Computed values

[transition-state theory on RPBE with r2SCAN+rVV10's prefactor] single Co adatom at a close-packed step of Cu(100) (remark: the same calculation in r2SCAN+rVV10 missed its lab check on barriers): rate constant k(25 °C) per path for terrace hops = 740 s⁻¹, rate constant k(100 °C) per path for terrace hops = 66000 s⁻¹, rate constant k(250 °C) per path for terrace hops = 1.1e+07 s⁻¹, rate constant k(400 °C) per path for terrace hops = 1.9e+08 s⁻¹